First-principles data

According to HSE06 on r²SCAN geometries, an O atom (bonded to 1 In, 1 Ga and 1 Zn; 3.98 Å from the defect) at interstitial H (charge +1; as a hydroxyl; nearest metals Ga at 2.3 Å, Zn at 2.6 Å, In at 2.6 Å, Zn at 3.1 Å and Zn at 3.4 Å) in low-density amorphous InGaZnO4 (5.24 g/cm³) (remark: such values missed their lab check; a learned potential made the glass) has a C_Q(¹⁷O) of 4.30 MHz.